Within r2SCAN+rVV10, the etch step (*O)2(*S)SiF + HCl(g) → (*O)2SiClF + *SH (HCl breaking the Si-S back bond; S in place of one of the site's O neighbours) on α-cristobalite SiO2(101) with 4.9 single silanols per nm² (1.63 nm² cell) (remark: charges from the smooth valence density) is found to have a Bader charge on the reacting Si in the TS of 3.12 e, a Bader charge on the reacting S in the TS of -0.84 e, a Bader charge on the reacting Cl in the TS of -0.72 e and a Bader charge on the reacting H in the TS of 0.18 e.